Within rev-vdW-DF2, the elementary step Ru(PF₃)₃* + * → Ru(PF₃)₂* + PF₃* on Ru(0001) (remark: this method puts whole depositions too far uphill) is found to have a ΔE_rxn (species adsorbed separately) of -0.15 eV.
anatase TiO2 with 2 Y for Ti and 1 O vacancy in 16 formula units (lowest arrangement found, stress-free, space group P1, the ideal anatase cell's axes a ≤ b) was studied in PBEsol (remark: not checked against measurements; the anatase cell is probably only metastable), where its a equals 3.801 Å, its unit-cell edge length b equals 3.808 Å, its cell parameter along the c axis equals 9.912 Å, its volume per formula unit equals 35.87 Å3 and its max. cell-angle deviation from 90° equals 0.1 deg.
Within r2SCAN+SOC, NaBi (P4/mmm) (crystal structure from r2SCAN) (remark: without dispersion, so weakly bound layers or chains may lie too far apart; the lattice has imaginary phonons at 295 K in one or more functionals) is found to have a ρ₀λ product along a (constant mean free path approximation) of 12.9 ×10⁻¹⁶ Ω m², a c-axis ρ₀λ figure of merit in the constant-mean-free-path approximation of 49.6 ×10⁻¹⁶ Ω m² and a resistivity × mean free path (constant MFP, based on direction-averaged conductivity) of 17.2 ×10⁻¹⁶ Ω m².
an adlayer of atomic Cl on Si-terminated NiSi2(111) (1.15 nm² cell) was studied in rev-vdW-DF2 (remark: not checked against measurements; the surface itself rearranges), where its E_form per adsorbate (mean, 8.7 nm⁻², Cl₂(g) reference) equals -1.87 eV, its E_form per adsorbate (mean, 9.5 nm⁻², Cl₂(g) reference) equals -1.78 eV and its E_form per adsorbate (mean, 11.3 nm⁻², Cl₂(g) reference) equals -1.64 eV.
Within transition-state theory on optB88-vdW//r2SCAN+rVV10, the reaction [C5H7O2]* + Ru(tmm)(CO)3 → [C5H7O2]Ru(tmm)(CO)2* + CO (Ru(tmm)(CO)3 = tricarbonyl(trimethylenemethane)ruthenium) at a full inhibitor layer of acetylacetone (enol) (bound by Hacac + OH* → C5H7O2* + H2O; 3.0 per nm²), less one molecule per cell, on hydroxylated monoclinic ZrO2(-111), with 4.5 bridging OH per nm² (1.33 nm² cell, gas at 10 Pa) (remark: not checked against measurements; from a constrained structure, not a true saddle; the reference layer relaxed to a lower form; with estimated vibrations) is found to have a log10 of the net rate per site in s⁻¹ at 150 °C, ignoring competing reactions of -19.2, a log10 of the net rate per site in s⁻¹ at 250 °C, ignoring competing reactions of -15.6 and a log10 of the net rate per site in s⁻¹ at 350 °C, ignoring competing reactions of -13.2.
Within r2SCAN+rVV10, a shorted capacitor of tetragonal (P4mm) BaTiO3 (001) between Ni-ended NiAl(001) electrodes (17 cation planes thick, ending in TiO2, CsCl-type NiAl strained to fit the film, abrupt single-domain model) (remark: the same calculation in HSE06 missed its lab check; carriers spilled into the film in r2SCAN+rVV10, so barriers and fields reflect a pinned band edge, not the interface) is found to have an E_C − E_F at the interface that the polarisation points away from of 0.11 eV, an electron injection barrier at the electrode to which the polarization points of -0.26 eV, a p-type SBH (polarization away from the interface) of 2.11 eV and a depth of the valence-band maximum below the electrode Fermi level (P toward the interface) of 2.48 eV.
Within r2SCAN with a full core hole, an O atom (neighbours Ga at 1.97 Å (which has 5 O), In at 2.10 Å (5 O), In at 2.29 Å (5 O), In at 2.33 Å (5 O)) in amorphous In-Ga oxide (In:Ga = 1:1) (defect-free, quenched sample 1, rearranged to a lower form, 1 eV broadening, energy scale calibrated to ZnO's measured peak) (remark: not checked against measurements; a learned potential made the glass) is found to have an oxygen K-edge photoabsorption cross section at peak 1 of 4 of 0.86 Mb, a cross section at the 2nd of 4 maxima in the O K-edge NEXAFS of 0.91 Mb, a σ_abs at the 3rd of 4 O K-edge peaks of 0.74 Mb and a σ_peak (O K-edge, peak 4 of 4) of 0.76 Mb.
a H₂ molecule at an interstitial site in amorphous InGaZnO with an In:Ga:Zn ratio of 2:1:1 (mean of void-adjacent sites) was studied in HSE06 (relaxed in HSE06) + transition-state theory with r2SCAN prefactors (remark: a learned potential made the glass; not checked against measurements), where its log10 of the lowest-barrier hop rate per second for H₂ migration, charge 0, at 100 °C equals -0.7, its log10 of the lowest-barrier hop rate per second for H₂ migration, charge 0, at 250 °C equals 3.2 and its log10 of the lowest-barrier hop rate per second for H₂ migration, charge 0, at 400 °C equals 5.3.
The reaction SiCl3* → SiCl2* + Cl* (decomposition of an adsorbed fragment; the group's Cl moves to a surface Si atom that is two bonds from its site, and its Si atom bonds to a surface Ge atom that is two bonds from its site) at the two atoms of one dimer (Si-SiCl3 and Si-Cl) on otherwise bare Si₀.₅Ge₀.₅(001)-2×1 surface, biaxially strained by −2.0% to match the in-plane lattice of Si (surface cell area 2.36 nm²) was studied in transition-state theory on rev-vdW-DF2//r2SCAN+rVV10 (remark: r2SCAN+rVV10 missed its lab check on barriers; a state with two lone dangling bonds may have a lower, spin-polarized form; one random arrangement of the alloy; the reference surface relaxed to a lower form), where its log10 of the rate constant in s⁻¹ at 400 °C equals 8.3, its log10 of the rate constant in s⁻¹ at 600 °C equals 9.4, its log10 of the rate constant in s⁻¹ at 800 °C equals 10.1 and its log10 of the rate constant in s⁻¹ at 1000 °C equals 10.6.
A Ga atom (bonded to 5 O; to 6 O without the defect; 1.98 Å from the defect) at an O vacancy (charge 0; the missing O was bonded to 4 Ga; nearest metals Ga at 1.4 Å, Ga at 2.0 Å, Ga at 2.1 Å, Ga at 2.2 Å and Ga at 3.4 Å) in Ga₂O₃ (amorphous) was studied in r2SCAN (remark: not checked against measurements; a learned potential made the glass; with the core hole its sign may differ), where its Ga 1s binding energy shift without final-state effects, relative to the Ga average in the defect-free film equals 0.36 eV and its initial-state chemical shift of the Ga 1s XPS binding energy from the same atom's defect-free value equals 0.33 eV.
An O atom (bonded to 4 In; 2.48 Å from the defect) at interstitial H (charge -1; as H on metal; nearest metals In at 1.8 Å, In at 1.9 Å, In at 2.6 Å, Zn at 3.2 Å and In at 3.6 Å) in amorphous InGaZnO4 (cooled at 270 K/ps) was studied in LAK on r2SCAN geometries (remark: such values missed their lab check; a learned potential made the glass; usually not the lowest form at this charge; the sign means little, as η is near 1), where its ¹⁷O quadrupole coupling C_Q (eQV_zz/h) equals -2.35 MHz.
interstitial C at the metastable form of the coincidence interface of C54 TiSi2(001) with N-terminated wurtzite AlN(000-1) (area per solute 0.79 nm², commensurate at 4:9 surface cells, twist angle of 0.1°, in-plane strains of 2.5% and 1.9% in AlN, lattice axes labelled a < b < c) was studied in r2SCAN (remark: not checked against measurements; an idealized interface, with no sites tried inside the AlN; the clean interface may be only metastable; the fracture surfaces are metastable; may not be fully relaxed; the conductor would break within itself first), where its energy to move a solute from an interstitial site in bulk TiSi₂ to the TiSi₂ fracture surface (negative if bound) equals -2.38 eV.
Within TASK, Ni3Sb (Pmmn) (with the a axis shorter than b) (remark: not checked against measurements) is found to have a S_F, summed over both spins of 35.7 Å⁻², a v_F (Fermi-surface average) of 4.72 ×10⁵ m/s and a g(E_F), electronic density of states per atom at the Fermi level of 0.678 states/(eV atom).
Within r2SCAN+rVV10, Sn(NMe2)4 adsorbed on amorphous SiO2 with 4.1 Si-CH3 per nm² (molecular adsorbate, areal density 0.69 nm⁻²) (remark: one small patch, and a learned potential made the glass) is found to have a substrate deformation energy E_def,sub of 0.01 eV, a molecular deformation energy on adsorption of 0.08 eV, an interaction energy of adsorbate and substrate frozen in their adsorbed geometries of -0.86 eV and a nonlocal dispersion contribution to the adsorption energy of -0.59 eV.
Within ωB97M-V//ωB97X-D3(BJ), the gas-phase ion-pair formation e⁻ + AlCl → Al⁺ + Cl⁻ + e⁻ (remark: not checked against measurements) is found to have a 0 K thermochemical threshold energy of 7.37 eV.
A freestanding 0.71-nm-thick (110)-oriented thin film of CuAl₂ (I4/mcm) (7 atomic layers thick, terminated on each side by Al 0.77 Å above the next Cu plane before relaxation, current in the [11̄1̄] direction at 300 K) was studied in PBEsol on rescaled r2SCAN geometries (remark: not checked against measurements), where its ballistic conductance per unit width for a Fermi level shift of -0.2 eV equals 10.3 G₀/nm, its ballistic conductance per unit width for a Fermi level shift of -0.1 eV equals 10.1 G₀/nm, its ballistic conductance per unit width for a Fermi level shift of +0.1 eV equals 9.74 G₀/nm and its ballistic conductance per unit width for a Fermi level shift of +0.2 eV equals 9.44 G₀/nm.
Within r2SCAN+rVV10, HfCl₄ adsorption on OH- and H-covered Si(100)-2×1, one OH and one H per dimer, all OH on the same side of the row (molecular adsorbate, areal density 0.85 nm⁻²) (remark: not checked against measurements) is found to have an adsorption energy (negative if bound) of -1.25 eV.
Within scalar-relativistic r2SCAN, the cesium–gold neutral-atom pair in isolation (for the lowest state found, signed by the polarity of the gold end) is found to have a dipole moment at a separation of 1.5 Å of -5.63 D, a dipole moment at a separation of 1.6 Å of -5.75 D, a dipole moment at a separation of 1.8 Å of -5.94 D, a dipole moment at a separation of 2 Å of -6.14 D, a dipole moment at a separation of 2.2 Å of -6.47 D and a dipole moment at a separation of 2.4 Å of -6.98 D.
the Si–H oxidation reaction of SiF₃-H with the HO₂⁻ ion in aqueous solution (extra explicit H2O: 3, etchant: 1 mol/L, reaction type: multistep oxidation) was studied in ωB97M-V/SMD//B3LYP-D4 (remark: this method missed its lab check; probably too high, as this functional overestimates saddles with a long O-O bond), where its Gibbs energy of activation at 25 °C taken as the largest increase from the reactants or any preceding minimum on or off the reaction path equals 86.6 kJ mol⁻¹ and its decadic logarithm of the Eyring–Polanyi rate per bond in s⁻¹ at 25 °C with etchant at 1 mol dm⁻³ equals -2.4.
the gas-phase dissociative ionization e⁻ + Rh(C5Me5)(C2H4) → Rh(C2H4)⁺ + C5Me5 + 2 e⁻ was studied in PBE0-D3(BJ)//ωB97X-D3(BJ) (remark: not checked against measurements), where its 0 K thermochemical threshold energy equals 10.23 eV.
Ga on S's site in free-standing monolayer GaS was studied in HSE06 (remark: such sites, shapes and spins missed their lab check), where its net spin magnetic moment (q = +2) equals 1 Bohr magnetons, its net spin magnetic moment (q = +1) equals 2 Bohr magnetons, its net spin magnetic moment (q = 0) equals 1 Bohr magnetons, its net spin magnetic moment (q = -1) equals 0.0 Bohr magnetons and its net spin magnetic moment (q = -2) equals 1 Bohr magnetons.
aqueous-phase hydrolysis of the Si–O linkage in Si(CH₃)(OH)₂-OSiH₃, a cluster mimicking a low-dielectric-constant organosilicate, with the assistance of HF (direct reaction in 1 M etchant without forming an adduct, 3 extra explicit solvent waters) was studied in ωB97M-V/SMD//B3LYP-D4 (remark: this method missed its lab check; the change with temperature is unreliable), where its Gibbs free energy barrier at 80 °C (largest rise from the reactants or any preceding minimum) equals 108.6 kJ mol⁻¹ and its decadic logarithm of the Eyring–Polanyi rate per bond in s⁻¹ at 80 °C with etchant at 1 mol dm⁻³ equals -3.2.
Within rev-vdW-DF2, CH₃NCH₂/CoSi(100) with mixed Co/Si termination (remark: this method missed its lab check) is found to have an adsorption energy E_ads (negative = bound) of -1.88 eV and a formation energy referenced to gas-phase CH₄, NH₃ and H₂ of 1.22 eV.
Within rev-vdW-DF2, the reaction CH2NC* → CH2* + CN* on Mo/N-terminated β-Mo2N(001) (remark: not checked against measurements; the program warned about an electronic state) is found to have a ΔE_rxn (species adsorbed separately) of -0.35 eV.
Within HISS, a single F-for-O substitution in an amorphous oxide with cation composition In:Ga:Zn = 3:1:2 (O site originally coordinated by Ga (1.95 Å) and three In (2.08, 2.19, 2.27 Å), E_F at the CBM, referenced to ½F₂ and ½O₂) (remark: a learned potential made the glass; not checked against measurements; one site in one model) is found to have an E_f (q = +1) of -0.31 eV and an E_f (q = -1) of -0.53 eV.
the gas-phase dissociative electron attachment e⁻ + triazole → C2H2N3 (SMILES C1=NC=N[N]1) + H⁻ (parent molecule: 1,2,4-triazole) was studied in PBE0-D3(BJ)//ωB97X-D3(BJ) (remark: not checked against measurements), where its 0 K thermochemical threshold energy equals 4.03 eV.
A Cr_{Mo} center in 2H-MoSe₂ was studied in G0W0 from r2SCAN + r2SCAN+rVV10 relaxation energies (remark: a lower state may be missing; less sure for a partly filled d or f shell; not converged with the cell's size; not checked against measurements), where its (0/1−) CTL above the VBM equals 1.17 eV.
Within rev-vdW-DF2//r2SCAN+rVV10, the reaction Hf(NMe2)4 → C8H23HfN4* + H* (by C-H scission; Hf(NMe2)4 = tetrakis(dimethylamido)hafnium) at a full inhibitor layer of aniline (bound by aniline → C6H6N* + H*; 4.5 per nm²) on bare C54-phase TiSi₂(001) (1.57 nm² surface unit cell) (remark: not checked against measurements; the inhibitors move aside, over an unknown barrier; the slab has a lower form) is found to have a reaction energy from the separated reactants to the adsorbed products of 1.29 eV.
Within CCSD(T)//ωB97X-D3(BJ), the gas-phase dissociative ionization e⁻ + iBu → CH3CH(CH)CH3 + H⁺ + 2 e⁻ (parent molecule: isobutyl radical) (remark: not checked against measurements) is found to have a 0 K thermochemical threshold energy of 18.19 eV.
a single Zr atom adsorbed on Mo(110) was studied in RPBE (remark: the same calculation in r2SCAN+rVV10 missed its lab check on barriers), where its minimum activation energy for surface diffusion by hopping equals 0.272 eV.
Nb/N co-substituted polar orthorhombic Hf₀.₅Zr₀.₅O₂, Nb at 6.25% of the cation sublattice and N at 3.12% of the anion sublattice (relaxed lattice parameters and positions (zero stress), one Hf₁₅Zr₁₅Nb₂O₆₂N₂ SQS, no configurational averaging) was studied in r2SCAN+rVV10, where its average volume per cation equals 33.42 Å3 and its average polar anion displacement relative to the fluorite structure equals 0.282 Å.
Within PBEsol + a Boltzmann size-effect model, SrAg₂Si₂ (I4/mmm) (Fuchs–Sondheimer p = 0, no grain-boundary scattering, averaged over orientations) (remark: not checked against measurements; its bulk resistivity comes from a calculation that missed its lab check) is found to have an electrical resistivity as a 5 nm thin film at 295 K of 23.4 μΩ-cm, an electrical resistivity as a 10 nm thin film at 295 K of 16.8 μΩ-cm, an electrical resistivity as a 20 nm thin film at 295 K of 13.1 μΩ-cm and an electrical resistivity as a 50 nm thin film at 295 K of 10.8 μΩ-cm.